1. hydroxylated monoclinic ZrO2(-111), with 4.5 bridging OH per nm², surface Zr atom (bonded to 6 O, and to Cl of the adsorbate; 1.2 Å below the adsorbate-free surface's top heavy atom) beside intact adsorbed TaCl5, coverage 0.75 per nm²: r²SCAN ΔSCF on r²SCAN+rVV10 geometries (remark: its lab check passed, but had no case like this; its calibration, in a metal, may not carry over; a bond of the surface opens; less sure for a transition metal in a compound) Zr 3d5/2 BE (vs. E<sub>vac</sub> of the adsorbate-free surface, one-point calibration to experiment) 186.60 eV